DFT results

With PBEsol, we obtain for WNbAlC (P-6m2) a B0 of 206 GPa. Calculations on half-Heusler TaRuSb with PET-OMAD-S (machine-learned potential) yield a B0 of 192 GPa. With PET-OMAD-S (machine-learned potential), we obtain for LiHF2 (R-3m) a B0 of 50 GPa. With PBEsol, we obtain for LiTaF6 (R-3) a B0 of 5 GPa.